Calculated properties

We ran DFT-PBEsol on the band of the Ga-O stretch of OH2 bonded to Ga (mixed with the torsion of OH bonded to Ga; 4 modes per cell) on GaN(0001) with Ga on-top site coverages θ(OH) = 0.75 and θ(H₂O) = 0.25 (1.0 nm² cell) (remark: the slab has an unscreened polarization field; another conformer than in r2SCAN+rVV10) and found that its mean length of the stretching bonds is 1.928 Å.
When K in an interstitial position (Kᵢ) in cubic La₂O₃ (Ia-3, cubic) is calculated with DFT-HSE06 (remark: this charge state isn't settled), the distance from the K atom to its nearest neighbour, O (charge +1) is 2.59 Å and the distance from the K atom to its nearest neighbour, O (charge 0) is 2.58 Å.
When the aqueous cleavage of the Si-O bond of Si(OSiH3)F2-OSiH3 (a cluster model of SiO2) by F⁻ (6 further explicit waters, etchant at 1 mol/L, associative path) is calculated with ωB97M-V/C-PCM//B3LYP-D4 (remark: this method missed its lab check), the Gibbs energy barrier at 25 °C (largest rise from the reactants or any minimum reached first) is 46.7 kJ/mol and the log10 of the Eyring rate per bond in s⁻¹ (25 °C, 1 mol/L of etchant) is 4.6.
We ran DFT-HSE06 on V_As + N near the Al₂O₃/In₀.₅Ga₀.₅As(001) interface with cation termination (2.0 Å into the In0.5Ga0.5As from interface 1, the upper cation-terminated (001) face of In0.5Ga0.5As against Al2O3) (remark: one site in one model) and found that its net spin moment (charge state 0) is 0.00 μB, its length of the N atom's shortest bond, to Ga (charge state 0) is 1.902 Å and its intrinsic atomic orbital (IAO) charge of the N atom (charge state 0) is -0.90 e.
We ran ωB97M-V/SMD//B3LYP-D4 with no outer waters on the aqueous conversion of [Ag(C3H3O4)(H2O)2] (distorted T-shaped, singlet, ligand bound by 1 carboxyl O, protonated at carboxyl O) to [Ag(C3H3O4)(H2O)] (linear, singlet, ligand bound by 1 carboxyl O, protonated at carboxyl O) (balanced by liquid water; ligand, in any protonation state: malonate) (remark: not checked against measurements) and found that its standard Gibbs energy change at 25 °C is -1.4 kJ/mol.
When the reaction Hf(CH3O)(MeCp)2(CH3)* → Hf(CH3O)(MeCp)2(CH2)* + H* on Hf/N-terminated HfN(100) is calculated with rev-vdW-DF2, the C-H distance in the transition state (breaking bond) is 1.75 Å, the magnitude of the transition state's imaginary frequency (rigid slab) is 977 cm-1, the net Bader charge on the adsorbate in the transition state is -1.19 e and the zero-point correction to the forward barrier is -0.15 eV.
When a parallel MoSi₂N₄ bilayer sliding from AbBcBbA BcCaCcB to AbBcBbA CaAbAaC stacking (at +2% biaxial strain, sites lettered from the bottom, anions in capitals) is calculated with r2SCAN+rVV10 (remark: not checked against measurements), the lattice constant (fixed at the lone layer's with this strain) is 2.949 Å, the change in the electrostatic potential step (vacuum above minus below) is -322.6 mV, the switchable 2D polarization (half the magnitude of the change in the vertical dipole per area) is 1.428 pC/m, the interlayer binding energy is 26.55 meV/Å², the sliding barrier is 14.57 meV per unit cell and the sliding barrier per area is 1.935 meV/Å².
When thermal ALD of CoSi2 on Co/Si-terminated CoSi2(110) from Co2(CO)8, then SiCl4, then H2 (doses: 10 Pa for 2 s then 100 Pa for 10 s then 100 Pa for 10 s, with 5 s purges) is calculated with a mean-field microkinetic model on optB88-vdW//rev-vdW-DF2 (worse than guessing on published processes) (remark: this model missed its lab check; growth from the precursor alone may be false; the model has no sink for the precursor's carbon, so any that stays limits growth; unlimited, CVD-like growth from an endless supply of gas, off the film's composition, with solid C favoured), the net Co growth per cycle (200 °C) is 0.67 atoms/nm², the net Si growth per cycle (200 °C) is 0.00 atoms/nm², the net Co growth per cycle (300 °C) is 21 atoms/nm², the net Si growth per cycle (300 °C) is 0.00 atoms/nm², the net Co growth per cycle (400 °C) is 240 atoms/nm² and the net Si growth per cycle (400 °C) is 0.13 atoms/nm².